DFT results

interstitial O at the asymmetric 61.9° grain boundary (1 -5 5)/(-7 -1 1) (Σ17) in bcc Mo, site ranked 45 of 60 from the most stable by a learned potential, 0.71 solute atoms per nm²; PBEsol + Landauer transport (remark: the same calculation in r2SCAN missed its lab check on pure metals' clean boundaries); added area-specific resistance vs. the undoped boundary: 0.054 fΩ m²; ASR (area-specific resistance): 0.953 fΩ m²; ⟨R⟩ for electrons impinging from the (1 5̄ 5) grain: 53.1 %; ⟨R⟩ for electrons impinging from the (7̄ 1̄ 1) grain: 55.4 %; Landauer G/A: 0.5692 ×10¹⁵ S/m²
Σ3 (112)[11̄0] symmetric tilt grain boundary of CsCl-structured NiAl with substitutional Ta on Al sites, GB solute coverage = 1.24 atoms nm⁻²; LAK + Landauer transport (remark: the same calculation in r2SCAN missed its lab check on pure metals' clean boundaries; may not be converged); added area-specific resistance vs. the undoped boundary: 0.176 fΩ m²; ASR (area-specific resistance): 0.482 fΩ m²; mean electron reflection probability: 33.5 %; Landauer G/A: 0.6949 ×10¹⁵ S/m²
Al at the Σ5 (210)[001] symmetric tilt grain boundary in fcc Cu, substituting for Cu, 7.0 solute atoms per nm²; LAK + Landauer transport (remark: the same calculation in r2SCAN missed its lab check on pure metals' clean boundaries; may not be converged); added area-specific resistance vs. the undoped boundary: 0.080 fΩ m²; ASR (area-specific resistance): 0.225 fΩ m²; mean electron reflection probability: 20.6 %; Landauer G/A: 0.9163 ×10¹⁵ S/m²
B at a (101̄1)[12̄10] STGB in hcp Ru, interstitial, 1.52 solute atoms/nm²; r²SCAN + Landauer transport (remark: this method missed its lab check on pure metals' clean boundaries; may not be converged); added area-specific resistance vs. the undoped boundary: 0.103 fΩ m²; ASR (area-specific resistance): 0.387 fΩ m²; mean electron reflection probability: 38.6 %; Landauer G/A: 0.9969 ×10¹⁵ S/m²
S at the (3 4̄ 0)/(2 1̄1 10) Σ75 asymmetric GB (52.2°) of fcc Rh, lowest-energy configuration from the search, coverage 3.69 nm⁻²; LAK + Landauer transport (remark: the same calculation in r2SCAN missed its lab check on pure metals' clean boundaries); added area-specific resistance vs. the undoped boundary: 0.124 fΩ m²; ASR (area-specific resistance): 0.527 fΩ m²; ⟨R⟩ for electrons impinging from the (3 4̄ 0) grain: 55.4 %; ⟨R⟩ for electrons impinging from the (2 1̄1 10) grain: 55.0 %; Landauer G/A: 1.049 ×10¹⁵ S/m²
Cu substituting for Ru at the Σ9 (221)[1-10] symmetric tilt grain boundary in CsCl-type RuAl, 1.25 solute atoms per nm²; PBEsol + Landauer transport (remark: the same calculation in r2SCAN missed its lab check on pure metals' clean boundaries; may not be converged); added area-specific resistance vs. the undoped boundary: 0.2 fΩ m²; ASR (area-specific resistance): 1.02 fΩ m²; mean electron reflection probability: 58.4 %; Landauer G/A: 0.5730 ×10¹⁵ S/m²